According to r2SCAN on HSE06 geometries, Al on Si's site next to Al on Si's site in beta-Si3N4 (P63/m) (charge -1, spin 1/2, about Cs symmetry, nucleus: Si with 4 N at 1.69 to 1.75 Å, 3.43 Å from the atom with the most spin, mean of 4 alike) (remark: the isotropic part lacks core polarization) has an isotropic ²⁹Si hyperfine coupling a of 4.00 MHz and an axial ²⁹Si hyperfine coupling b (A∥ = a + 2b) of -0.47 MHz.

According to HSE06 hybrid DFT, the (C_Si + K_i) complex in alpha-quartz silica (P3_221, trigonal) (charge 0, spin 1/2, about C1 symmetry, nucleus: Si with 4 O at 1.59 to 1.64 Å, 2.74 Å from the atom with the most spin) (remark: the isotropic part lacks core polarization) has an isotropic ²⁹Si hyperfine coupling a of -10.8 MHz and an axial ²⁹Si hyperfine coupling b (A∥ = a + 2b) of -1.67 MHz.

At the HSE06 hybrid DFT level, S on C's site next to a vacancy of Si in 4H-SiC (P63mc) (4H polytype, charge 0, spin 1, on the hexagonal site of C and the hexagonal site of Si, about Cs symmetry, nucleus: Si with 4 C at 1.82 to 1.92 Å, 3.69 Å from the atom with the most spin, mean of 2 alike) (remark: the isotropic part lacks core polarization) shows an isotropic ²⁹Si hyperfine coupling a of 10.4 MHz and an axial ²⁹Si hyperfine coupling b (A∥ = a + 2b) of -0.48 MHz.

At the HSE06 hybrid DFT level, Be_Si in diamond cubic silicon (charge -1, spin 1/2, about Cs symmetry, nucleus: Si with 1 Be at 2.33 Å and 3 Si at 2.35 to 2.36 Å, with the most spin) (remark: probably depends on the cell's size; the isotropic part lacks core polarization) shows an isotropic ²⁹Si hyperfine coupling a of -96.4 MHz and an axial ²⁹Si hyperfine coupling b (A∥ = a + 2b) of -28.1 MHz.

At the DD-PBE0 on HSE06 geometries level, the (Ca_Ga + Si_Ga) complex in monoclinic gallium oxide (charge +1, spin 1/2, on the Ga site with 4 O at a mean 1.84 Å and the Ga site with 6 O at a mean 2.00 Å, about C1 symmetry, nucleus: Si with 4 O at 1.62 to 1.66 Å, part of the defect, 4.82 Å from the atom with the most spin) (remark: the isotropic part lacks core polarization) shows an isotropic ²⁹Si hyperfine coupling a of 0.09 MHz and an axial ²⁹Si hyperfine coupling b (A∥ = a + 2b) of -0.13 MHz.

At the HSE06 hybrid DFT level, the (Si_Hf + Si_Hf) complex in monoclinic hafnium oxide (P2_1/c, monoclinic) (charge +1, spin 1/2, about C1 symmetry, nucleus: Si with 4 O at 1.65 to 1.71 Å, part of the defect, 3.2 Å from the atom with the most spin) (remark: the isotropic part lacks core polarization) shows an isotropic ²⁹Si hyperfine coupling a of 0.20 MHz and an axial ²⁹Si hyperfine coupling b (A∥ = a + 2b) of -0.28 MHz.

According to r2SCAN on HSE06 geometries, Nb_Si in zinc-blende SiGe (an ordered alloy, charge 0, spin 1/2, about D2d symmetry, nucleus: Si with 4 Ge at 2.40 Å, 3.95 Å from the atom with the most spin, mean of 4 alike) (remark: the isotropic part lacks core polarization) has an isotropic ²⁹Si hyperfine coupling a of -1.39 MHz and an axial ²⁹Si hyperfine coupling b (A∥ = a + 2b) of 0.41 MHz.

According to PBEsol on HSE06 geometries, the (C_N + C_N) complex in sinoite (disilicon dinitride oxide) (charge -1, spin 1/2, about C1 symmetry, nucleus: Si with 1 O at 1.64 Å, 1 N at 1.75 Å and 2 C at 1.75 to 1.80 Å, 1.8 Å from the atom with the most spin) (remark: the isotropic part lacks core polarization) has an isotropic ²⁹Si hyperfine coupling a of 29.7 MHz and an axial ²⁹Si hyperfine coupling b (A∥ = a + 2b) of -0.45 MHz.

At the r2SCAN on HSE06 geometries level, Zn on Hf's site in HfSiO4 (I41/amd) (charge -1, spin 1/2, about Cs symmetry, nucleus: Si with 4 O at 1.57 to 1.67 Å, 1.67 Å from the atom with the most spin) (remark: this charge is never the stable one; the isotropic part lacks core polarization) shows an isotropic ²⁹Si hyperfine coupling a of 28.6 MHz and an axial ²⁹Si hyperfine coupling b (A∥ = a + 2b) of -0.45 MHz.

According to r2SCAN on HSE06 geometries, the (La_Zr + V_O) complex in tetragonal zirconium silicate (I4_1/amd, tetragonal) (charge 0, spin 1/2, about Cs symmetry, nucleus: Si with 3 O at 1.61 to 1.62 Å, with the most spin) (remark: this charge is never the stable one; the isotropic part lacks core polarization) has an isotropic ²⁹Si hyperfine coupling a of -545 MHz and an axial ²⁹Si hyperfine coupling b (A∥ = a + 2b) of -42.7 MHz.